Simulation summary

| Crystal | Space group | Case | Functional | Volume [Å³ per atom] |
|---|---|---|---|---|
| Ga4Te2SeS | P3m1 | P3m1 order with 25% unlike pairs | PET-MAD-S 1.6+D3(BJ) (machine-learned potential) | 26.5 |
| TaVC₂ | P6̄m2, hexagonal | - | LDA | 9.7 |
| Cd2InO | Cmcm | - | MACE-MPA-0 (machine-learned potential) | 20.0 |
| PtAu | P-6m2 | -1% uniaxial strain along [0001] | PET-OMat-S (machine-learned potential) | 16.7 |
| SrCaSn2O6 | Imm2 | - | LDA | 12.5 |
| In₂AsSb | P4̄m2, tetragonal | P = 3 GPa | RPBE | 32.4 |
| Sc₂In₂AlGaN₆ | Pm, monoclinic | - | PET-MAD-S 1.6 (machine-learned potential) | 10.9 |
| Sc₃LuN | Pm3̄m, cubic | - | r2SCAN | 19.7 |